## CuIr2Sc3(110) slab (P4/mmm, No. 123), 6.7 Å film
DFT (PBEsol) results
work function: 3.95 eV

## BeHg3S4 (Amm2, No. 38)
DFT (r2SCAN) results
volume: 22.8 Å³/atom

## n = 2 Ruddlesden–Popper O7Sr3Ti2, point defect Zr(Ti), 1 in 8
AM05 results
remark: doubtful: it includes the strain energy of another functional's geometry
substitution energy: 0.10 eV

## BaMnN3, (100)-cut slab, about 8 Å thick (on the ordered crystal's own axes), with Tc for the outermost Mn
HISS results
density of states within about 0.2 eV of the Fermi level: 0.279 states/eV per atom

## BiCsI6Sn (P-31c, No. 163)
r2SCAN50 results
theoretical band gap: 4.94 eV

## Zn3Al (P4/mmm)
DFT (r2SCAN) results
density of states within about 0.4 eV of the Fermi level: 0.295 states/eV per atom

## AlAs2B(11-20) slab (R3m, No. 160), 9.2 Å film
TASK results
electron affinity: 4.11 eV

## Pb3S2I2 (C2/m), (001) surface, 16.2 Å film
HISS+SOC results
electron affinity: 4.32 eV